* clean Ir(111), Cl atom (in Cl2Si; bonded to Si, and to Ir of the surface) of reacted SiH2Cl2 (split into Cl2Si (on Ir) and 2 × H (on Ir)), coverage 0.98 per nm²: PBEsol ΔSCF on r2SCAN+rVV10 geometries (remark: its lab check passed, but had no case like this; other products may be lower) BE(Cl 2p3/2) relative to the Fermi edge with single-line experimental calibration 198.85 eV